DFT results

## BSb (space group F-43m)
r²SCAN results
volume: 18 Å³ per atom

## La4OsSi (space group No. 11)
r²SCAN results
density: 7.42 g/cm³
energy above competing phases: 44 meV/atom
cohesive energy: 5.14 eV/atom
states at Fermi level: 0.62 per eV per atom

## zircon-type scandium orthovanadate (space group No. 141)
r²SCAN results
lattice thermal conductivity along a at 300 K by the Boltzmann equation in r2SCAN: 3.98 W/(m K)
lattice thermal conductivity along b at 300 K by the Boltzmann equation in r2SCAN: 3.98 W/(m K)
lattice thermal conductivity along c at 300 K by the Boltzmann equation in r2SCAN: 3.77 W/(m K)
free path beyond which half of the heat is carried at 300 K by the Boltzmann equation in r2SCAN: 3.2 nm
mean lattice thermal conductivity with one isotope of each element at 300 K by the Boltzmann equation in r2SCAN: 3.92 W/(m K)
share of the heat-carrying phonons' scattering that is by four-phonon collisions at 300 K by the Boltzmann equation in r2SCAN: 14.2 %

## Ca3InN3 (space group No. 176)
r²SCAN results
density: 3.82 g/cm³
energy above competing phases: 76 meV/atom
cohesive energy: 4.02 eV/atom

## LaAsP (space group No. 14)
HSE results
computed least direct gap: 1.36 eV

## SrCu3Sn4O12 (space group Im-3)
r2SCAN+U, with HSE06's ε∞ results
static dielectric constant: 12

## Mn3WO6 (space group No. 148)
r2SCAN+U results
remark: without scattering by spins
lattice thermal conductivity along a at 300 K by the Boltzmann equation in r2SCAN+U: 2.11 W/(m K)
lattice thermal conductivity along b at 300 K by the Boltzmann equation in r2SCAN+U: 2.11 W/(m K)
lattice thermal conductivity along c at 300 K by the Boltzmann equation in r2SCAN+U: 1.82 W/(m K)
lattice thermal conductivity in its best direction at 300 K by the Boltzmann equation in r2SCAN+U: 2.11 W/(m K)
mean lattice thermal conductivity with one isotope of each element at 300 K by the Boltzmann equation in r2SCAN+U: 2.01 W/(m K)

## Na2CdSnS4 (space group No. 82)
HSEsol results
formation energy: -0.9 eV per atom

## Nb8AlC4 (space group No. 12)
r²SCAN results
bulk modulus: 207 GPa

## LiInSnO4(110) surface (space group No. 74)
r²SCAN results
remark: may be polar
surface energy: 1.2 J/m²

## AsHS2 (space group Pna21), gap: G0W0
the Bethe-Salpeter equation (on r2SCAN's bands, from G0W0's gap) results
computed photon energy of the first bright exciton (counted from G0W0's gap): 3.49 eV

## In2Te5 (space group C2/m)
r2SCAN+rVV10 results
formation energy: -0.3 eV per atom
lab value: In2Te5 (phase not stated): formation enthalpy -191.7 kJ/mol

## Cs4IrO5(101) surface (space group No. 79)
r²SCAN results
remark: perhaps lowered by a distortion
surface energy: 0.2 J/m²

## FePd5 (space group No. 65)
r²SCAN results
volume: 15 Å³ per atom

## Y3In2Ga3O12 (space group No. 230)
r2SCANh results
electronic permittivity: 3.71
lowest optical vibration at Γ: 86 cm⁻¹
highest vibration at Γ, with the longitudinal shift: 732 cm⁻¹

## CuCd2GaTe4 (space group No. 82), temperature: 300, bands: hse06, carriers: holes, doping: 19
r2SCAN's bands fitted to HSE06's (with spin-orbit coupling) results
band gap of the bands used, in HSE06 with spin-orbit coupling: 1.09 eV

## CuZn3Te4 (space group No. 215)
r2SCAN+rVV10 results
shear modulus: 18 GPa
Young's modulus: 48 GPa

## rhombohedral lanthanum aluminium oxide
r2SCAN with the gap of HSE06, with independent particles results
film's extinction coefficient k at 193 nm: 0.22
film's refractive index n at 193 nm: 2.72

## La5Ge5Si2 (space group C2/m)
r2SCAN, for the best-conducting or the mean polarisation results
remark: above a zero of ε1 at 0.91 eV that is too damped to count
energy of the lowest plasmon for the best-conducting or the mean polarisation: 13.73 eV

## AgInSnS4 (space group No. 74)
HSE results
least vertical distance from the electrons' band to the next, near its edge, in HSE06, up to 5 eV: 0.25 eV

## Ca3Co4Ge4 (space group I-43m)
r²SCAN results
net magnetic moment: 0.0 μB per atom

## Heusler ScNi2Sn (space group No. 225)
r2SCAN+rVV10, from the optical spectrum results
plasma energy of the free electrons: 4.02 eV

## PbHgSe (space group No. 67)
r2SCAN+rVV10 results
redness a* less yellowness b*: 10.7

## CsNdHgSe3 (space group Cmcm)
DEVSIM, from AMSET on HSE06's bands results
on-current of the n-type transistor: 414 μA/μm

## Ba2Cu6P5 (space group No. 139)
phonons alone in r2SCAN, at 300 K results
mean free path of electrons at 300 K in r2SCAN, with any correction for spin-orbit coupling: 5.7 nm
phonon-limited resistivity at 300 K: 27.45 μΩ cm

## C15 HfMo2
r2SCAN+rVV10 results
net magnetic moment: 0.0 μB per atom

## ordered ZnSnSb1.5P0.5 (space group No. 5)
Boltzmann equation in r2SCAN+rVV10 results
share of the lattice thermal conductivity that is tunnelling between modes at 300 K by the Boltzmann equation in r2SCAN: 1.00 %
ratio of the lattice thermal conductivity in r2SCAN with dispersion forces at 300 K in the best direction to that in the worst: 1.07
lattice thermal conductivity in r2SCAN with dispersion forces at 300 K in the worst direction: 10.22 W/(m K)
mean width of the phonons, as a share of their frequency, in r2SCAN with dispersion forces at 300 K: 0.8 %
mean lattice thermal conductivity at 300 K by the Boltzmann equation in r2SCAN: 10.56 W/(m K)

## CaCu2O2(210) surface (space group No. 92)
r²SCAN results
remark: may be polar
surface energy: 1.0 J/m²

## TiMoAs2 (space group P-3m1), (20-21) surface
r²SCAN results
work function: 4.2 eV

## LaHg2Te(111) surface (space group No. 63)
r2SCAN+rVV10 results
surface energy: 0.7 J/m²

## Mg6Se5S (space group C2/m)
r²SCAN results
shear modulus: 48 GPa
Young's modulus: 116 GPa

## Li5Ni3Ti2O10 (space group No. 2)
r2SCAN+U results
free path beyond which half of the heat is carried at 300 K by the Boltzmann equation in r2SCAN+U: 31.5 nm
share of the heat-carrying phonons' scattering that is by four-phonon collisions at 300 K by the Boltzmann equation in r2SCAN+U: 7.9 %